Calculated properties

Bi6TeO12 (R-3), at 300 K by r2SCAN+rVV10 -> cutoff frequency for 50% of the phonon heat transport 38 cm⁻¹, cutoff frequency for 90% of the phonon heat transport 120 cm⁻¹
ZnBeSe₂ (P3m1, No. 156), at 600 K by r2SCAN -> third-order force as a percentage of the second-order force for classical thermal displacements 26, percentage share of four-phonon interactions in the scattering of heat-conducting phonons 18, percentage of lattice thermal conductivity from wave-like tunnelling 1
D022 HfGa₃ (I4/mmm, No. 139) by r2SCAN -> median phonon energy weighted by contribution to the resistivity at 77 K 13 meV
Pt₅P₂ (C2/c, No. 15) by r2SCAN -> ΔHf -0.4 eV/atom
Ca₄GaNbO₈ (P2₁/c, No. 14) by r2SCAN (remark: has imaginary modes) -> largest imaginary phonon frequency -54 cm⁻¹, upper limit of the phonon spectrum 835 cm⁻¹, maximum longitudinal phonon frequency at the Gamma point 835 cm⁻¹
NbSbO₄ (Pnna, No. 52), n-type carriers by r2SCAN with spin–orbit coupling -> S at carrier concentration 1e+18 cm⁻³ and T = 900 K -770 uV/K, S at carrier concentration 1e+19 cm⁻³ and T = 900 K -572 uV/K, S at carrier concentration 1e+20 cm⁻³ and T = 900 K -375 uV/K, S at carrier concentration 1e+21 cm⁻³ and T = 900 K -188 uV/K
La₃Mg₂Sb₃O₁₄ (R-3m, No. 166), n-type carriers by HSE06 with spin–orbit coupling -> peak τ-scaled power factor σS²/τ at 300 K 2.6 ×10¹⁰ W/(m K² s), peak τ-scaled power factor σS²/τ at 600 K 7.2 ×10¹⁰ W/(m K² s), peak τ-scaled power factor σS²/τ at 900 K 13 ×10¹⁰ W/(m K² s)
orthorhombic perovskite BiInO₃ (Pna2₁, No. 33) by r2SCAN -> a-axis CTE at 300 K 3.1 ppm/°C, coefficient of linear thermal expansion (CLTE) parallel to b at 300 K 15.6 ppm/°C, linear thermal expansion coefficient along the c axis at 300 K 10.3 ppm/°C